Computed values

With DFT (PBEsol), we obtain for the (0 1 0) facet of ScMnNi2P2 in Pmc2_1, No. 26 (6.9 Å slab) a nearest-neighbor distance averaged over all atoms of 2.315 Å, a film thickness measured between the outermost atomic centers of 5.754 Å and a shortest interatomic contact of 2.176 Å.
Calculations on ZrSnS2Se2 in P3m1 with PBE0 yield a calculated largest eigenvalue gap in the neighborhood of the Fermi level of 1.489 eV and a calculated energy separation between the highest filled and lowest empty states of 1.489 eV.
Calculations on the point defect Zn_Ti in B2 RuTi (doped with 6.25% zinc) with DFT (PBE) yield an average DOS within approximately ±0.4 eV of the Fermi level of 0.302 states/eV per atom.
With PET-OMat-S (machine-learned potential), we obtain for the point defect Sn_In in ordered In0.25Ga0.25Al0.5N in P-42m, No. 111 (1 out of 4) a substitutional energy of 0.4 eV.